First-principles data

GGA-PBEsol predicts that neutral C in an interstitial position in monoclinic In₅Ag₂ (space group C2/m) (supercell of 28 atoms) has a DOS within ~0.4 eV of E_F of 0.390 states/eV per atom.

PBE+D3 gives orthorhombic LiB₄Ge (space group Pmmm) a DOS within ~0.4 eV of E_F of 0.261 states/eV per atom.

r2SCAN+SOC predicts that Ta2Si (space group I4/mcm) has a DOS within ~0.4 eV of E_F of 0.484 states/eV per atom.

GGA-PBEsol predicts that a neutral missing Ta atom (site 2 of 3) in tetragonal Ta₇ZrC₈ (space group I4/mmm) (supercell of 32 atoms) has a DOS within ~0.4 eV of E_F of 0.277 states/eV per atom.

GGA-PBE gives trigonal BaSi₂ (space group P3̄m1) a DOS within ~0.4 eV of E_F of 0.330 states/eV per atom.

r²SCAN gives S at the C position in rhombohedral TaTiCN (space group R3m) (site fraction 1/7) a DOS within ~0.4 eV of E_F of 0.375 states/eV per atom.

GGA-PBEsol predicts that Co at the Si position (site 2 of 2) in rhombohedral Si₄Ge₃C (space group R3m) (biaxial ε_∥ = +3% on (111), doping level 1/16) has a DOS within ~0.4 eV of E_F of 0.212 states/eV per atom.

GGA-PBE gives Ga substituting for Si in WSiC2 (space group P63mc) (1 in 8) a DOS within ~0.4 eV of E_F of 0.379 states/eV per atom.